First-principles data

HSE06 on r2SCAN geometries gives an O atom (bonded to 1 Ga and 2 Zn; 3.80 Å from the defect) at interstitial H (charge -1; as a hydroxyl; nearest metals Ga at 2.6 Å, Ga at 2.6 Å, Zn at 3.1 Å, Zn at 3.1 Å and Zn at 3.2 Å) in amorphous InGaZnO4 (cooled at 3 K/ps) (remark: such values missed their lab check; a learned potential made the glass; metals trap two of the electrons, and in HSE06 such forms are almost never as stable as charge +1; includes a lasting rearrangement of the glass) a ¹⁷O quadrupole coupling C_Q (eQV_zz/h) of 5.59 MHz.